Mn(SO4)2 (space group C2/m), (010)-oriented surface, terminated by 2 O, with MnS2O4 beneath by r2SCAN+U+rVV10 => surface energy 0.13 J/m²
monoclinic HfO2, S_O-N_i pair by PBE0 (remark: S_O–N_i(+1) can rearrange into a lower defect; S_O–N_i can rearrange into a lower defect; N_i can rearrange into a lower defect; a level of S_O–N_i may be missing) => binding energy (positive if they attract) (S_O(0) + N_i(+1) → S_O–N_i(+1)) 1.17 eV
ordered Mg0.5Zn0.5S (space group P-4m2), Li_Zn defect by DD-RSH-CAM (remark: further charges may be stable) => transition level above valence band (+1/-1) 0.94 eV, transition level below conduction band (+1/-1) 3.78 eV
Sr5Al2Sb6 (space group Pnma), self-trapped hole polaron by r2SCAN+rVV10 (remark: no self-trapped carrier was found) => trapping energy 0.00 eV
KPO3NH3 (space group P21/c), (010)-oriented surface, terminated by 3 O, with PH3 beneath by r²SCAN => surface energy 0.38 J/m²
SrCaCuZn (space group R3m) by r2SCAN+rVV10 => layer thickness between outermost nuclei 3.84 Å, layer strain when freed 0.5 %, layer spacing in the crystal 7.50 Å, shortest contact between layers 4.32 Å
Si2N2O (space group Cmc21), B_Si-F_O pair by PBE0 => binding energy (positive if they attract) (B_Si(-1) + F_O(+1) → B_Si–F_O(0)) 2.80 eV
Na2YbCdSb2 (space group Pmc21), (010)-oriented surface, Na-terminated, with Na beneath by r2SCAN+rVV10 => work function 2.67 eV
Cu2Ga2TeSe3 (space group C2), (001)-oriented surface, Cu-terminated, with Te beneath, from the bulk band edges by r²SCAN => ionization potential 4.85 eV
MgAl2Se4 (space group R-3m), Si_Al defect, at the allowed chemical potentials that minimize its formation energy by r2SCAN+rVV10 with HSE06 band edges => formation energy with Fermi level at valence band top (charge +1) 0.24 eV, formation energy with Fermi level at valence band top (charge -1) 2.69 eV
Tb2ErTm3 (space group C2/c), Va_Tm (q = 0) defect, lattice site 4e, (x, y, z) = (0, 0.87, 0.25), at the Tm-rich chemical potential by r²SCAN => change of net moment without 4f moments 0.6 μB
Sc0.233Sr0.767Ge (space group Cmcm), randomly mixed alloy by r²SCAN => mixing energy 102.9 meV/atom, interaction parameter 1.151 eV per shared site, density 4.69 g/cm³, volume above Vegard's law 1.2 %
Sr2Hf3O8 (space group C2/m), Nb_Hf defect, Wyckoff position 4h (0, 0.26, 0.5) by HSE => transition level above valence band (+1/0) 3.91 eV, transition level below conduction band (+1/0) 2.04 eV, transition level above valence band (0/-1) 4.78 eV, transition level below conduction band (0/-1) 1.17 eV, transition level above valence band (-1/-2) 5.57 eV, transition level below conduction band (-1/-2) 0.38 eV
BiMnS2Cl (space group Pnma), (001)-oriented surface, Bi-terminated, with SCl beneath by r²SCAN => outer atoms move out from slab middle (Bi) -0.30 Å
titanite-type CaAlTaO5, W_Ta defect by HSE => transition level above valence band (+1/0) 3.73 eV, transition level below conduction band (+1/0) 1.82 eV, transition level above valence band (0/-1) 4.47 eV, transition level below conduction band (0/-1) 1.07 eV, transition level above valence band (-1/-2) 5.29 eV, transition level below conduction band (-1/-2) 0.26 eV
SrIn2S4 (space group Fddd), H_i defect, at the allowed chemical potentials that minimize its formation energy by r2SCAN+rVV10 with HSE06 band edges => formation energy with Fermi level in mid gap 1.23 eV
Sr2LaGaO5 (space group Fmmm), Mg_Ga defect by r2SCAN with HSE06 band edges => emission width at 300 K (electron capture at charge 0) 0.67 eV
4H-SiC (space group P63mc), Ge_Si-Va_C pair by HSE => net spin moment (charge +2) 0 μB, net spin moment (charge +1) 1 μB, net spin moment (charge 0) 0 μB, net spin moment (charge -1) 1 μB, net spin moment (charge -2) 0 μB
15R-BaMnO3 (space group R-3m), Ba and Mn on each other's sites, charge: 0 by r2SCAN+U (remark: ends as another defect, in which an exchanged atom lies far from the site that it was given) => energy to exchange two nearby atoms 7.58 eV
Cr0.25Mn0.75As (space group P63/mmc), random alloy by r²SCAN => mean nearest neighbour distances (Cr–Cr) 2.94 Å, mean nearest neighbour distances (Cr–Mn) 2.91 Å, mean nearest neighbour distances (Cr–As) 2.58 Å, mean nearest neighbour distances (Mn–Mn) 2.89 Å, mean nearest neighbour distances (Mn–As) 2.59 Å
α-Al2O3, Zn_Al-Cu_i pair by r²SCAN (remark: the host may rearrange around Zn_Al–Cu_i(-2); Zn_Al–Cu_i can rearrange into a lower defect) => transition level above valence band (0/-2) 6.72 eV
MoO3 (space group P63/m), Cl_O defect, Wyckoff site 6h, x = 0.01, y = 0.28, z = 0.25, in equilibrium with the competing phases the compound would decompose into by r2SCAN with HSE06 band edges (remark: further charges may be stable) => formation energy with Fermi level in mid gap 1.58 eV
monoclinic ZrO2, N_O-Nb_Zr pair by PBE0 (remark: N_O–Nb_Zr(+6) may not be converged; N_O–Nb_Zr(+5) may not be converged) => transition level above valence band (+6/+5) 1.35 eV
CsCdP3O9 (space group Pnma), Ba_Cs defect, at the allowed chemical potentials that minimize its formation energy by r2SCAN with HSE06 band edges => formation energy with Fermi level at valence band top (charge +1) -2.76 eV, formation energy with Fermi level at valence band top (charge -1) 8.13 eV